{"formula": "LiAs3O8", "sg": "C2/m, monoclinic", "xc": "DFT-PBEsol", "conduction-band effective mass [m₀]": 0.52}
{"formula": "Y4Sb3Se", "sg": "Pmm2, orthorhombic", "xc": "DFT-PBEsol", "atomic volume [Å3/atom]": 28.2}
{"formula": "CoAu2Ga2", "sg": "P3m1", "xc": "DFT-PBEsol", "remark": "doubtful", "volumetric mass density [g/cc]": 12.13}
{"formula": "Co3Ni", "sg": "P-6m2, hexagonal", "case": "P = 4 GPa", "xc": "PBEsol+DMFT", "computed band gap [eV]": 0.00}
{"formula": "Zn3Se2Te", "sg": "I-4m2", "case": "+3% uniaxial strain along [100], other dimensions held", "xc": "DFT-r2SCAN", "energy at which optical absorption first reaches 10 per micrometre [eV]": 2.890, "optical reflectivity at a wavelength of 589 nm [%]": 23.87, "589 nm refractive index": 2.899, "k at 589 nm": 0.175, "193 nm refractive index": 1.793, "k at 193 nm": 2.075}
{"formula": "copper(I) tetracyanoborate", "sg": "P-43m, cubic", "xc": "TM", "atomic volume [Å3/atom]": 15.8}
{"formula": "C52H32N6", "sg": "P-1", "xc": "DD-RSH-CAM", "computed minimum direct band gap [eV]": 3.797}
{"formula": "alpha-GeSe", "sg": "Pnma", "case": "+0.75% uniaxial strain along [010]", "xc": "DFT-HSE06", "computed band gap [eV]": 1.44, "observed": "unstrained GeSe (Pnma): band gap 1.08 eV (indirect)"}
{"formula": "AgSnSb", "sg": "F-43m, cubic", "xc": "vdW-DF-cx", "remark": "without LO-TO splitting", "highest-frequency Γ mode without LO–TO splitting [1/cm]": 114}
{"formula": "barium fluoride", "sg": "P4/nmm, tetragonal", "case": "-1% strain applied along the [110] axis", "xc": "DFT-PBEsol", "strain energy per atom [meV/atom]": 0.227, "uniaxial stress (tension positive) [GPa]": -0.418}
{"formula": "MnCo4Ga3", "sg": "Pmmm", "case": "+1.6% biaxial strain in the (100) plane", "xc": "N12", "density of electronic states g(E) within roughly 0.2 eV on either side of the Fermi level [states/eV per atom]": 0.538, "spin polarisation near the Fermi level [%]": 39.99, "maximum site-projected spin moment [μB]": 2.921}
{"formula": "WTi3Se8", "sg": "P-6m2, hexagonal", "xc": "r2SCAN+D3(BJ)", "formation enthalpy [eV atom⁻¹]": -1.01}